formula & space group & case & theory & remark & result & observed \\
\hline
La4Rh2Au & I-42d & - & r²SCAN+rVV10 & - & net spin moment 0.0 Bohr magnetons per atom & - \\
Ca5MgCd4O10 & C2/m & - & r²SCAN+rVV10 & - & D_calc 5.39 g/cm^3; E_compound − E_competing phases 30 meV per atom; E_coh 4.79 eV per atom & - \\
KZr6Se8 & P-3 & - & r²SCAN & - & E_form -1.6 eV per atom & - \\
La4Au9Ga24 (110) surface & C2/m & - & PBEsol & - & surface energy σ 0.8 J/m^2 & - \\
Mg2NiO4 & P4122 & - & r²SCAN & - & net spin moment 0.0 Bohr magnetons per atom & - \\
Sc2ZrMoN4 & P-1 & (10-1) surface & r²SCAN & - & surface energy σ 1.4 J/m^2 & - \\
Fe7Co & Im-3m & - & r²SCAN & - & E_form -0.1 eV per atom & - \\
SeO2 & P21 & - & r²SCAN+rVV10 & - & shear modulus 14 GPa; modulus of elasticity 34 GPa & - \\
CsBaHO & F-43m & - & r²SCAN & - & compression modulus 23 GPa & - \\
Ra3Ti2O7 & I4/mmm & no spin & r²SCAN & - & D_calc 8.11 g/cm^3; E_coh 5.98 eV per atom & - \\
CuZnGeO4 & Imma & - & HSE06 & the magnetic order is undecided & maximum magnetic moment on an individual atom 0.75 μ_B; magnetization 0.16 T; E(lowest non-FM order) − E(FM) -1 meV per magnetic atom & - \\
Ni3Si2 & R-3m & - & r²SCAN & - & E_form -0.5 eV per atom & Ni3Si2 (Cmc21): formation enthalpy = -55.5 kcal/mol (298 K) \\
K2HfO3 & Cmcm & - & r²SCAN & - & D_calc 4.76 g/cm^3; E_coh 5.48 eV per atom & - \\
SrIn2S4 & Cccm & - & r²SCAN & - & theoretical band-gap energy 2.7 eV & - \\
delta-Pd2Al3 & P-3m1 & - & r²SCAN & - & cell volume per atom 16 Å^3/atom & - \\
Sc9Tl2B16 & P-6m2 & - & r²SCAN & - & net spin moment 0.0 Bohr magnetons per atom & - \\
Na6Zn3Si3Se8S4 & I-42m & - & r²SCAN+rVV10 & - & mean surface energy of the equilibrium morphology 0.42 J/m^2; dominant facet family's share of the equilibrium crystal shape (ECS) area 37 %; Wulff shape flatness 1; elongation of the equilibrium crystal habit 2.18; sphericity of the equilibrium crystal shape 0.88; formation energy of a 5 nm nanoparticle -0.907 eV per atom & - \\
chalcopyrite LiGaTe2 (102) surface & - & - & r²SCAN & - & surface energy σ 0.4 J/m^2 & - \\
Li2MgC3 & P-4n2 & - & r²SCAN & - & electronic dielectric permittivity εel (r2SCAN meta-GGA) 5.58 & - \\
NaPt8 & C2/m & - & r²SCAN & - & D_calc 19.11 g/cm^3; E_compound − E_competing phases 54 meV per atom; E_coh 5.26 eV per atom; DOS at EF 1.30 per eV per atom & - \\
Zn9O8(OH)F & C2 & - & HSE06+D3 & - & E_form -1.5 eV per atom & - \\
Cu3Si4O10(OH)2 & P-1 & - & r²SCAN+U+rVV10 & - & D_calc 3.69 g/cm^3; E_compound − E_competing phases 16 meV per atom & - \\
CsSc2Zr14Ga4Si10Sb2 & Cmmm & - & r²SCAN & - & net spin moment 0.0 Bohr magnetons per atom & - \\
ScSbO4 & P21/c & - & r²SCAN+rVV10 & - & conduction-band effective mass 0.50 m0 & - \\